{"compound": "N on O's site in amorphous InGaZnO4 (cooled at 270 K/ps)", "system": "mean over sites", "method": "HSE06 (relaxed in HSE06)", "remark": "a learned potential made the glass; not checked against measurements, and a related check on crystals missed; the sites that gave a value needn't be typical", "V_O filling energy per ½N2 (charge 0 vacant, -1 occupied, εF at the CBM, negative if energy is released) [eV]": 0.15, "V_O filling energy per ½N2 (charge +2 vacant, -1 occupied, εF at the CBM, negative if energy is released) [eV]": -0.04}